DFT results

Al2InGaO6 (R3) by MS2 (remark: doubtful: it includes the strain energy of another functional's geometry) -> E_mix (ref. In3GaO6 and Al3GaO6, both R3) 26.37 meV atom⁻¹